{"compound": "Zr4Mo3Re3Tc2", "space_group": "R-3m", "method": "r2SCAN meta-GGA", "net magnetic moment μ [Bohr magnetons per atom]": 0.0}
{"compound": "ScNb₃O₆", "space_group": "P6̄2m, hexagonal", "method": "r2SCAN meta-GGA", "net magnetic moment μ [Bohr magnetons per atom]": 0.0}
{"compound": "Hf₃Ta₇C₆", "space_group": "R3̄m, rhombohedral", "method": "r2SCAN meta-GGA", "shear modulus [GPa]": 131, "Young's modulus [GPa]": 336}
{"compound": "Li₂Cu₃Al", "space_group": "P6₃/mmc, hexagonal", "method": "r2SCAN meta-GGA", "cell volume per atom [A^3/atom]": 14}
{"compound": "Ag₃Sn₅P₆", "space_group": "I4̄3m, cubic", "method": "HSEsol", "heat of formation [eV/atom]": 0.0}
{"compound": "marcasite-type ruthenium diphosphide", "space_group": "Pnnm, orthorhombic", "system": "(110) surface", "method": "r2SCAN meta-GGA", "E_surf [J/m^2]": 2.0}
{"compound": "elpasolite-type K₂LiFeF₆", "space_group": "Fm3̄m, cubic", "method": "r2SCAN meta-GGA", "maximum local moment m_max [Bohr magnetons]": 4.02, "saturation magnetization [T]": 0.00, "magnetic energy difference ΔE = E_other − EFM (lowest-energy other order) [meV per magnetic atom]": -2}
{"compound": "L10 FePd", "space_group": "P4/mmm", "method": "r2SCAN meta-GGA", "shear modulus [GPa]": 73, "Young's modulus [GPa]": 193}